{"compound": "NaBiV4O12", "space_group": "P-1, no. 2", "system": "at a pressure of 5 GPa", "method": "DFT-LDA", "computed min. direct gap [eV]": 1.366}
{"compound": "Al4PAs3", "space_group": "Pmm2", "system": "+2% biaxial strain in the (001) plane", "method": "DFT (PBEsol)", "lattice parameter a [Å]": 4.062, "lattice constant b [Å]": 8.125, "unit-cell parameter c [Å]": 5.500, "ρ [g/cc]": 3.327, "mean nearest-neighbour (NN) spacing [Å]": 2.433, "d_min(As–first shell) [Å]": 2.467}
{"compound": "PbCdSe2", "space_group": "P3m1, no. 156", "method": "DFT (PBE)", "atomic volume [Å3/atom]": 35.1}
{"compound": "AlBN2", "space_group": "Cm, no. 8", "system": "(001) biaxial strain, ε = -0.5%", "method": "DFT (PBE)", "lowest optical phonon frequency at Γ (imaginary shown as negative) [cm^-1]": 129.2, "direction-averaged optical dielectric constant": 5.128, "long-wavelength refractive index n∞ averaged over polarisation directions": 2.264}